Calculated properties

crystal  system  theory  remark  harmonic frequency [1/cm]  anharmonic wavenumber estimated from a Morse potential [1/cm]  harmonic frequency ω of the deuterated analog (D for H) [1/cm]
α-cristobalite SiO2(101) surface with 4.9 single silanol groups per nm²  band of the symmetric C-H stretch of CH2 bonded to C and Zn (one mode per cell) at the reacting site after the step Hf-O-H* + ZnEt2 → Hf-O-ZnEt* + C2H6 (earlier: HfCl4 binds at O-H and loses Cl as HCl, then H2O replaces the grafted group's Cl with OH, releasing HCl (three times)), 1.6 nm² supercell  r²SCAN+rVV10  such values missed their lab check in r2SCAN+rVV10; the product may have lower forms  3013  2881  2189